r²SCAN+U run on Cs3MoO4 (space group Pnma, no. 62) finished: V/N = 25 A^3/atom
r²SCAN+rVV10 run on Sr3PbSe2S2 (space group P4/mmm, no. 123) finished: V/N = 29 A^3/atom
r²SCAN+rVV10 run on Re2B3 (space group R-3m, no. 166), (01-12) slab finished: specific surface energy = 3.6 J/m²
DFT (r2SCAN) run on YAgO2 (space group R-3m, no. 166) finished: crystallographic density D_x = 5.76 g cm⁻³, energy relative to competing phases = -6 meV per atom, E_coh per atom = 5.65 eV/atom
PBEsol, with HSE06's band energies run on HgZn2BeSe4 (space group I-42m), carriers: electrons finished: acoustic-mode share of the resistance to electron transport, to the nearest 5 percent = 0.00 %, n-type density-of-states effective mass from HSE06 bands = 0.15 m₀
Boltzmann equation in the hybrid HSE06 run on BaSr3Hf4Ge4O20 (space group P2, no. 3), temperature: 300 finished: average lattice thermal conductivity at 300 K from the Boltzmann transport equation (HSE06) = 2.40 W/(m·K), smallest principal value of the HSE06 BTE lattice thermal conductivity tensor at 300 K = 1.89 W/(m·K), anisotropy factor κ_lat(max)/κ_lat(min) at T = 300 K from the BTE with the HSE06 hybrid functional = 1.59, HSE06 average phonon linewidth-to-frequency ratio at 300 K = 2.9 %, off-diagonal fraction κ_OD/κ_L at 300 K from phonon Boltzmann transport at the HSE06 level = 21.81 %
DFT (r2SCAN) run on Mg2Pd (space group P6222, no. 180), (22-43) slab finished: specific surface energy = 1.0 J/m²
AMSET without the carriers' screening of phonons (r²SCAN's bands fitted to HSE06's, with spin-orbit coupling) run on Tl2CuCdScTe4 (space group Cm, no. 8) finished: hole mobility at 600 K (AMSET) = 11 cm²/(V s), maximum p-type power factor at 600 K from AMSET = 7.7 μW/(cm K²), AMSET-predicted Seebeck coefficient α at n_h = 10¹⁹ cm⁻³ and T = 600 K = 392 μV/K, p-type zT_max at 600 K for an assumed κ_lat = 0.36, hole drift mobility along the second-best axis at T = 600 K from AMSET = 13 cm²/(V s), polar optical phonon scattering rate of holes in the pure crystal at 600 K = 238.4 per ps
r²SCAN+rVV10 run on Sr3Sn2O5S2 (space group I4/mmm) finished: V/N = 16 A^3/atom
r²SCAN+rVV10 run on AgCuZnAlSe4 (space group I-4, no. 82) finished: polarization-dependent reflectance difference (1064 nm) = 9 points
DFT (r2SCAN) run on FeCo2 (space group P-3m1, no. 164) finished: formation enthalpy = 0.0 eV/atom
Boltzmann equation in PET-OMat, on a structure that the potential relaxed and DFT didn't run on NiGe(BO3)2 (space group R-3, no. 148), temperature: 300 (remark: without scattering by spins) finished: average κ_L at 300 K (MLIP, BTE) = 15.78 W/(m·K), maximum directional lattice thermal conductivity κ_lat at T = 300 K (BTE with MLIP force constants) = 17.18 W/(m·K), κ_L along the lowest-κ direction at 300 K (MLIP, BTE) = 12.98 W/(m·K), κ_ph anisotropy ratio (max/min, 300 K, MLFF + BTE) = 1.32, Tr(κ_L)/3 of the isotope-pure crystal at 300 K from the phonon Boltzmann equation with an ML interatomic potential = 16.29 W/(m·K), κ_ph(300 K) along a from Boltzmann transport with a machine-learned force field = 17.18 W/(m·K)
hybrid DFT (HSE06) run on Sr2TiTa2MoO12 (space group P3, no. 143) finished: net magnetization = 0.0 μ_B/atom
DFT (r2SCAN) run on MgTi3N4 (space group Pm-3m) finished: V/N = 10 A^3/atom
DFT (r2SCAN) run on sodium nickel fluoride (NaNiF3) (space group Cmcm, no. 63) finished: net magnetization = 0.0 μ_B/atom; vs lab value: NaNiF3 (phase not stated): saturation moment per atom 0.0118 μB (in a saturating field, 77 K, weak ferromagnetic moment of canted antiferromagnet)
Boltzmann equation in r²SCAN+rVV10, with P's mass set to 74.9 run on Zn2SnSiP4 (space group I-4, no. 82), temperature: 300, mass of: P, mass: 74.9 finished: off-diagonal share of the phonon thermal conductivity at 300 K from r2SCAN Boltzmann transport with one atomic species assigned a different mass = 0.40 %, four-phonon contribution to the total scattering rate of heat-carrying phonons at 300 K with one element's mass modified (BTE, r2SCAN) = 7.4 %, phonon mean free path at 50% cumulative lattice thermal conductivity at 300 K (BTE, r2SCAN, one element's mass changed) = 230.3 nm, r2SCAN phonon thermal conductivity in the a direction at 300 K from Boltzmann transport theory with one element's mass artificially altered = 21.17 W/(m·K), b-direction κ_ph at 300 K from the Peierls–Boltzmann equation at the r²SCAN level, with one element assigned a different atomic mass = 21.17 W/(m·K), lattice thermal conductivity along the c axis at 300 K (BTE, r2SCAN, one element's mass modified) = 20.20 W/(m·K)